First-principles data

Calculations on Th5Sn3O [No. 193] with DFT-r2SCAN yield a theoretical band gap of 0.00 eV.
With vdW-DF-cx, we obtain for MgAs2Te4 [No. 166] a net magnetic moment of 0.00 μB per atom.